First-principles data

tricarbonyl(2,3-dimethylbutadiene)ruthenium adsorbed on bare RuO2(110), intact molecule, surface coverage 0.85 nm^-2 / rev-vdW-DF2 / shortest bond from adsorbate C to surface O: 1.30 Å
CH3 adsorbed on hydroxylated anatase TiO2(001), with 4.7 terminal OH per nm², coverage 0.78 per nm², intact / r²SCAN+rVV10 (remark: a self-trapped state could be lower; the gap nearly closes, so it's sensitive to the cell and method; the real surface's reconstruction is left out) / shortest bond from adsorbate C to surface O: 1.44 Å / largest adsorption-induced change in C-H bond length: 0.012 Å